First-principles data

gas-phase dissociative electron attachment e⁻ + Se(NEtMe)2 → Se(NEtMe) + NEtMe⁻ | CCSD(T)//ωB97X-D3(BJ) (remark: not checked against measurements) | thermochemical onset at 0 K 1.24 eV